Simulation summary

Q: What does r²SCAN+rVV10 give for SnGe3Te4 (space group Pmn21)?
A: The calculated energy gap is 0.6 eV.